Calculated properties

WC predicts that ordered CoAl1.5Ga0.5 (Pn-3m) (remark: doubtful: it includes the strain energy of another functional's geometry) has a formation energy of -0.3 eV per atom.
HSE06+D3(BJ) gives Al2S3 (Cmc21) a formation energy of -1.3 eV per atom. Experiment gives Al2S3 (P61) a formation enthalpy of -724 kJ/mol (single crystal, 298 K).
MACE-MPA-0+D3(BJ) (machine-learned potential) gives SrCuBiS3 (P2_1/m) a formation energy of -1.0 eV per atom.
r2SCAN+SOC gives an atomically thin sheet of ordered Zr0.75Ti0.25Te2 (R-3m) (1 ML) (remark: doubtful: it includes the strain energy of another functional's geometry) a formation energy of -1.0 eV per atom.
r2SCAN predicts that SrPdP (P-6m2) has a formation energy of -1.1 eV per atom.
RPA@r2SCAN predicts that ordered TiRhAs0.25P0.75 (P-43m) has a formation energy of -0.9 eV per atom.
PET-OMat-S (machine-learned potential) predicts that AlGa2B3N6 (P31m) has a formation energy of -0.6 eV per atom.
HSE06 predicts that Y6AlSb2 (P-62m) (remark: doubtful: it includes the strain energy of another functional's geometry) has a formation energy of -0.8 eV per atom.
HSE06 gives Y2Ni3Cu (P6_3/mmc) (remark: doubtful: it includes the strain energy of another functional's geometry) a formation energy of -0.3 eV per atom.
r2SCAN predicts that Y4CoAg (C2/c) (remark: doubtful: it includes the strain energy of another functional's geometry) has a formation energy of -0.1 eV per atom.
PET-OMAD-S (machine-learned potential) predicts that La3Rh2In3 (C2/m) has a formation energy of -0.7 eV per atom.
rSCAN gives Al2SiSe (I-42d) a formation energy of -0.4 eV per atom.